Simulation summary

According to r²SCAN, Sc6MgCo2 (Immm, no. 71) has an electrons per atom (filled shells, Sc 3d) of 1.9, a band centre from the Fermi level (filled shells, Sc 3d) of -1.25 eV, an electrons per atom (filled shells, Co 3d) of 8.0 and a band centre from the Fermi level (filled shells, Co 3d) of -1.71 eV. According to HSE06, BaSr2VF8 (P2/m, no. 10) has a computed least direct gap of 3.53 eV. According to HSE06, CaLa2CoO6 (P-1, no. 2) has a computed band gap of 3.03 eV. According to r²SCAN, rhodium trifluoride (RhF3) (C2/c, no. 15) has an electron mass (at 4° from the normal to the bc plane) of 0.32 m_e, an electron mass (at 4° from c) of 5.5 m_e and an electron mass (along b) of 8.9 m_e.